crystal; symmetry; case; functional; remark; result
GaBrI2; C2/m; -; PET-OMAD-S+D3(BJ) (machine-learned potential); -; volume 35.5 Å³ per atom
Mg4LaY; F-43m; -4.5% equibiaxial strain in (110), other strain components zero; LDA; -; DOS within ~0.2 eV of EF 1.011 states/eV per atom
RhNiZn2; P4/mmm; -; PBEsol; without LO-TO splitting; ω_max(Γ) 280 cm-1
In2AlGa3As6; P1; cell parameters taken from In2AlGa3P6; HSE06; -; theoretical energy gap 1.86 eV
Ti6IrBi; Pm-3; +1.5% biaxial strain in the (001) plane, other dimensions held; PET-OMat-S (machine-learned potential); -; lowest zone-center optical phonon frequency (negative if imaginary) 87.86 cm-1
Ti4AlC2Se; P-6m2; -; r2SCAN; -; ΔHf -1.02 eV atom⁻¹
gallium(I) chloride (GaCl); Cmcm; +1.6% strain along the [001] axis, no transverse cell relaxation; B1WC; -; theoretical energy gap 0.90 eV
Cu2CdGeSe2Te2; C2; -; SevenNet-l3i5 (machine-learned potential); -; ΔHf -0.27 eV atom⁻¹